First-principles data

| Formula | Space group | Case | Method | Result |
|---|---|---|---|---|
| TaIrRhZn | I-4m2 | Ga substituting for Zn, 12.5% Ga | HISS | N(E) within ~0.4 eV of EF 0.213 states/eV per atom |
| zirconium telluride Zr5Te4 | I4/m, No. 87 | Fe-for-Zr substitution (Fe(Zr)) (12-fold site), 1 in every 15 substituted | HSE06 | N(E) within ~0.4 eV of EF 0.447 states/eV per atom; spin polarization near the Fermi level -2.03 %; total spin moment per cell 1.889 Bohr magnetons; largest atomic spin magnetic moment 3.092 Bohr magnetons |
| PdNF | P-1, No. 2 | - | optPBE-vdW | N(E) within ~0.4 eV of EF 0.299 states/eV per atom |
| Ta6GeSe11 | P-62m, No. 189 | near pair | r²SCAN+D3(BJ)-ATM+SOC | N(E) within ~0.4 eV of EF 0.592 states/eV per atom |